We ran DFT (LDA) on NaTaO<sub>2</sub> (space group No. 194) and found that its c<sub>33</sub> is 276.5 GPa, its c<sub>44</sub> is 90.37 GPa, its Voigt-Reuss-Hill Poisson ratio ν<sub>VRH</sub> is 0.221, its longitudinal sound velocity v<sub>l</sub> (polycrystalline) is 6.059 km/s, its transverse wave speed c<sub>T</sub> in a polycrystalline solid is 3.625 km/s and its Θ<sub>D</sub> (elastic) is 545.3 K.
When PbCd<sub>4</sub>Se<sub>5</sub> (space group No. 82) is calculated with DFT-r2SCAN, the c<sub>33</sub> is 57.15 GPa, the c<sub>44</sub> is 9.02 GPa, the Voigt-Reuss-Hill Poisson ratio ν<sub>VRH</sub> is 0.420, the longitudinal sound velocity v<sub>l</sub> (polycrystalline) is 3.200 km/s, the transverse wave speed c<sub>T</sub> in a polycrystalline solid is 1.191 km/s and the Θ<sub>D</sub> (elastic) is 128.3 K.
When ScCuSe<sub>2</sub> (space group No. 166) is calculated with DFT-HSE06, the c<sub>33</sub> is 192.3 GPa, the c<sub>44</sub> is 1.51 GPa and the Voigt-Reuss-Hill Poisson ratio ν<sub>VRH</sub> is 0.405.
When Rb<sub>2</sub>CaSe<sub>2</sub>O<sub>8</sub> (space group No. 166) is calculated with DFT-PBEsol, the c<sub>33</sub> is 78.87 GPa, the c<sub>44</sub> is 19.33 GPa, the Voigt-Reuss-Hill Poisson ratio ν<sub>VRH</sub> is 0.297, the longitudinal sound velocity v<sub>l</sub> (polycrystalline) is 4.118 km/s, the transverse wave speed c<sub>T</sub> in a polycrystalline solid is 2.214 km/s and the Θ<sub>D</sub> (elastic) is 295.0 K.